Simulation summary

Mn1 N5 Y4 in P4/nmm | r2SCAN meta-GGA | enthalpy of formation: -1.6 eV atom⁻¹
Co3 N5 W1 in P3m1 | r2SCAN meta-GGA | enthalpy of formation: 0.1 eV atom⁻¹